Calculated properties

Ni2Pt (C2/m) was studied in r2SCAN meta-GGA, where its g(EF) equals 1.15 per eV per atom.